Pb6S2Se3Te (P3m1), neutral Pb vacancy (site 6 of 6), 36-atom cell | r²SCAN | mean outward relaxation of the nearest neighbours around the defect 0.153 Å | maximum atomic displacement in the host lattice 0.208 Å
orthorhombic Ag2GeS2Te(100) (Imm2), 6.2 Å film | optB88-vdW | VBM depth below vacuum 5.4 eV
CsCl-type RhIn, silver substitutional on indium, 1 in 16 | HSE | average DOS within approximately ±0.4 eV of the Fermi level 0.268 states/eV per atom
tetragonal La2AuSb4 (P-4m2), neutral antimony on the gold site, 28-atom cell, from the pure elements | HSE (remark: doubtful: it includes the strain energy of another functional's geometry) | formation enthalpy 1.0 eV